Simulation summary

At the r2SCAN level, Co₂Se₃ in R3̄c, rhombohedral shows a density of electronic states at εF of 0.21 per eV per atom.
At the r2SCAN level, TiNb14Mo in Cmmm shows a density of electronic states at εF of 1.29 per eV per atom.
At the r2SCAN level, Ba₃Sr₈Ca in P3̄1m, trigonal shows a density of electronic states at εF of 1.09 per eV per atom.
According to r2SCAN, Ba3ScZr2O9 in P-3m1 has a density of electronic states at εF of 0.36 per eV per atom.